PBEsol predicts that Co$_4$AgRu$_5$ [P4/mmm, no. 123] (under uniaxial strain of +2% in the [100] direction) has a volume of 12.5 Å³ per atom. SevenNet-0 (machine-learned potential) predicts that Mg$_5$S$_3$Se$_2$ [Cm, no. 8] has a lowest optical phonon at the zone centre (negative if imaginary) of 72.24 cm⁻¹.